SiC [P63mc], Sn on Si's site at the C core of the basal 90° Shockley partial, 4H polytype, Burgers vector 1/3⟨1-100⟩, line along ⟨11-20⟩, glide plane (0001), core structure: glide set, with the single-period reconstruction, one defect per 12.3 Å of line by HSE06 on r2SCAN geometries (remark: the same calculation in r2SCAN missed its lab check in Si; the clean core has a lower form, which was corrected for) => dislocation binding energy for a Fermi level 0.51 eV above the valence band maximum, positive if attractive 0.89 eV, dislocation binding energy for a Fermi level 2.61 eV above the valence band maximum, positive if attractive 1.49 eV
silicon (Si) [Fd-3m], substitutional Ga on the Si site at the core of a vacancy-type Frank partial, Burgers vector 1/3⟨111⟩, line along ⟨110⟩, fault plane (111), core structure: 5/7 ring, with every atom fourfold, one defect per 15.4 Å of line by HSE06 on r2SCAN geometries (remark: the same calculation in r2SCAN missed its lab check) => dislocation binding energy of the defect with charge -1, positive if attractive 0.53 eV